r²SCAN gives the (101) facet of ordered Hg0.5Cd0.5Te (space group #122) an E_surf of 0.29 J m-2.
r²SCAN gives Al3B8 (space group P6/mmm) a shear modulus G of 122 GPa and a tensile modulus of 299 GPa.
r²SCAN gives Ta5Ru3 (space group #229) a cell volume per atom of 16.1 A^3/atom.
r²SCAN predicts that Rb3KBa2Cu2 (space group P3) has a cell volume per atom of 63.6 A^3/atom.
r2SCAN+rVV10 predicts that the (100) surface of PH4Br (space group P4/nmm) has a valence band maximum below the vacuum level of 6.03 eV.
r²SCAN gives Zn2SiAs5 (space group #121) a density of 4.90 g/cm^3, a decomposition energy (negative if stable) of 109 meV atom⁻¹, a crystal binding energy relative to isolated atoms of 2.85 eV atom⁻¹ and an electronic density of states at the Fermi level N(EF) of 0.24 per eV per atom.
r2SCAN+rVV10 gives Sn3Ge (space group P-4m2) a density of 5.63 g/cm^3, a decomposition energy (negative if stable) of 39 meV atom⁻¹, a crystal binding energy relative to isolated atoms of 3.58 eV atom⁻¹ and an electronic density of states at the Fermi level N(EF) of 0.04 per eV per atom.
r2SCAN+U predicts that the (01-12) surface of CsFeF6 (space group R-3) has an E_surf of 0.15 J m-2.
r²SCAN predicts that MgHfN2 (space group #141) has a density of 8.59 g/cm^3, a decomposition energy (negative if stable) of -158 meV atom⁻¹ and a crystal binding energy relative to isolated atoms of 6.09 eV atom⁻¹.
linear response in r2SCAN gives Nb5Mo3 (space group #229) (spin-orbit: if heavy) an electron-phonon coupling constant λ of 0.47.
r²SCAN gives BeCdSi2P4 (space group #82) a maximum directional lattice thermal conductivity at room temperature from the Boltzmann transport equation with r2SCAN of 20.63 W/m·K, a direction-averaged phonon thermal conductivity of the isotopically pure crystal at room temperature from the Boltzmann transport equation with r2SCAN of 21.25 W/m·K, a four-phonon contribution to the total scattering rate of heat-carrying phonons at room temperature (BTE, r2SCAN) of 6.0 %, a r2SCAN BTE mean free path Λ50 at 50% thermal conductivity accumulation at room temperature of 232.5 nm, a κL along a at room temperature (BTE, r2SCAN) of 20.63 W/m·K and a lattice thermal cond. κ_latt ∥ b (T = 300 K, r2SCAN, Boltzmann eq.) of 20.63 W/m·K.
r²SCAN predicts that LaPt4Cu (space group P-6m2) has an E_f of -0.78 eV atom⁻¹.